DFT results

Q: What does r2SCAN meta-GGA give for a Pt-for-Au substitution ($\mathrm{Pt_{Au}}$) in tetragonal La$_2$AuIn$_8$ (space group P4/mmm) (1 in every 4 substituted)?
A: The DOS within ~0.4 eV of E$_F$ is 0.418 states/eV per atom.

Task: estimate the mBEEF result for a neutral C interstitial in Ca6Pd2Ge (space group P31m) (27-atom cell).
Answer: DOS within ~0.4 eV of E$_F$ 0.487 states/eV per atom

Task: estimate the DFT-LDA result for CdSnS2 (space group P4/mmm).
Answer: DOS within ~0.4 eV of E$_F$ 0.174 states/eV per atom

Task: estimate the HSE06 hybrid DFT result for rhombohedral Al$_2$AsSb (space group R$\bar{3}$m).
Answer: DOS within ~0.4 eV of E$_F$ 0.314 states/eV per atom

Task: estimate the r²SCAN+SOC result for an Al-for-Si substitution ($\mathrm{Al_{Si}}$) in tetragonal Co$_2$HfSi$_2$ (space group I4/mmm) (1 in every 10 substituted).
Answer: DOS within ~0.4 eV of E$_F$ 0.472 states/eV per atom

Task: estimate the HSE03 result for Zr substituting for La (site 3 of 3) in BaLa5Sb6 (space group C2/m) (1 in 15).
Answer: DOS within ~0.4 eV of E$_F$ 0.322 states/eV per atom

Q: What does GAM give for an In-for-Pd substitution ($\mathrm{In_{Pd}}$) (4-fold site) in orthorhombic La$_2$Pd$_3$IrSn$_4$ (space group C222) (1 in every 9 substituted)?
A: The DOS within ~0.4 eV of E$_F$ is 0.667 states/eV per atom.

Task: estimate the r2SCAN meta-GGA result for a neutral Ni vacancy ($\mathrm{V_{Ni}}$) (next to 2 Fe, 6 Ni and 4 Pt) in tetragonal FePt$_4$Ni$_3$ (space group P4mm) (32-atom host supercell).
Answer: DOS within ~0.4 eV of E$_F$ 0.890 states/eV per atom, spin polarization near the Fermi level -51.68 %, total magnetic moment per cell 27.67 μ_B and largest atomic spin magnetic moment 3.447 μ_B

Q: What does r²SCAN-L give for rhombohedral Sr$_3$Cr$_2$O$_8$ (space group R$\bar{3}$m)?
A: The DOS within ~0.4 eV of E$_F$ is 0.385 states/eV per atom and the spin polarization near the Fermi level is 99.97 %.

Task: estimate the r2SCAN meta-GGA result for a neutral Cr vacancy ($\mathrm{V_{Cr}}$) in tetragonal CrPt$_5$P (space group P4/mmm) (28-atom host supercell).
Answer: DOS within ~0.4 eV of E$_F$ 0.658 states/eV per atom, spin polarization near the Fermi level 48.23 %, total magnetic moment per cell 9.091 μ_B and largest atomic spin magnetic moment 3.281 μ_B

Task: estimate the r2SCAN meta-GGA result for a Zn-for-Co substitution ($\mathrm{Zn_{Co}}$) in D019 MoCo$_3$ (1 in every 18 substituted) (remark: doubtful).
Answer: DOS within ~0.4 eV of E$_F$ 0.775 states/eV per atom, spin polarization near the Fermi level 5.50 %, total magnetic moment per cell 7.478 μ_B and largest atomic spin magnetic moment 1.087 μ_B

Task: estimate the r2SCAN meta-GGA result for a Sn-for-Ga substitution ($\mathrm{Sn_{Ga}}$) in monoclinic Y$_3$Pd$_4$Ga$_4$ (space group C2/m) (1 in every 12 substituted).
Answer: DOS within ~0.4 eV of E$_F$ 0.521 states/eV per atom